Simulation summary

DFT-r2SCAN run on rhombohedral Ba₆PtCu (space group R3̄) (remark: metallic, and in good metals electrons carry most of the heat) finished: Pugh's ductility index (B/G) = 1.72, compressional wave velocity = 2.27 km s⁻¹, shear sound velocity = 1.30 km s⁻¹, average speed of sound = 1.44 km s⁻¹, Debye characteristic temperature = 115 K, minimum phonon thermal conductivity = 0.20 W/m·K